DFT results

intergranular palladium diffusion along the Σ3(111)[1-10] symmetrical tilt boundary in fcc copper by PBEsol (remark: the same calculation in r2SCAN missed its lab check) → substitutional Pd energy relative to the most stable Pd site there 0.00 eV, relative energy of the substitutional Pd–vacancy pair on Cu sites, referenced to the most stable Pd state there 1.24 eV